Calculated properties

RPBE gives orthorhombic SrRhGe₃(131) (Cmmm) an adsorption energy of H by RPBE of -0.16 eV.
RPBE gives tetragonal Nb₅Bi₄(110) (I4/m) (slab: large) an adsorption energy of H by RPBE of 0.25 eV, an adsorption energy of OH by RPBE of -0.53 eV and an adsorption energy of H less that of OH by RPBE of 0.78 eV.
RPBE gives cubic Ni₇H₈(311) (Fm3̄m) an adsorption energy of H by RPBE of -0.44 eV.
RPBE predicts that cubic Mg₉PtAu₆(110) (Pm3̄m) has an adsorption energy of H by RPBE of -0.17 eV.